First-principles data

Formula & Symmetry & Theory & CIELAB lightness L* & a* & CIE 1976 b* coordinate & CIELAB chroma C* \\
\hline
Ba-Rh-Ga compound BaRhGa4 & #51 & r2SCAN & 77 & -1 & -1 & 1 \\
TiCoIrPt & Pmmm & r2SCAN & 82 & 1 & -3 & 3 \\
La2YAg6 & P6/mmm & r2SCAN & 83 & 0.00 & 12 & 12 \\
Mg-Mn-Ga compound MgMnGa2 & #123 & r2SCAN & 85 & -1 & 0.00 & 1 \\